First-principles data

r2SCAN run on PtCoO₂ in R3̄m, delafossite structure, in shear on (0001) along [01-10], other stresses relaxed finished: Pt-O bond length (most elongated bond of this type) under a shear strain of 36.8% = 2.161 Å, Pt-O bond length (most elongated bond of this type) under a shear strain of 38.5% = 2.202 Å, Pt-O bond length (most elongated bond of this type) under a shear strain of 42% = 2.424 Å